Calculated properties

At the GGA-PBEsol level, In<sub>3</sub>Ga<sub>5</sub>P<sub>5</sub>As<sub>3</sub> [Pmm2] shows a volume of 23 Å³/atom.